According to HSE, a neutral vacant O site (next to 1 Fe and 1 Zr) in Sr3ZrFe2O9 (space group P-3m1) (45-atom simulation cell) has a density of electronic states g(E) within roughly 0.4 eV on either side of the Fermi level of 0.018 states/eV per atom, a total spin magnetic moment of the cell of 26 μ_B and a highest spin moment of any atom of 3.997 μ_B.